Compound  Symmetry  Case  Functional  Electron affinity [eV]  experimental value
rutile titanium dioxide  P42/mnm, #136  (100)-oriented surface, 11.6 Å film  WC  5.49  TiO2 (rutile, P42/mnm): electron affinity 3.9 eV (approximate)
MgZnSe2  P3m1  (11-20) surface, 4.1 Å film  DFT (PBEsol)  3.34  -
MgZnCl4  C2/m  sheet, 2 layers  PBE+D3(BJ)  3.37  -
α-sodium disulfide  P-62m, #189  (10-10)-oriented surface, 17.5 Å film  PBE+D3(BJ)  3.60  -